Simulation summary

[rigid-ion Morse (force field)] MgSiO3 (space group R32): K_0 = 215 GPa [expt.: MgSiO3 (akimotoite): bulk modulus = 212 GPa (adiabatic)]
[PET-OMat-S (machine-learned potential)] K2Mg2SbBi (space group P4mm): K_0 = 20 GPa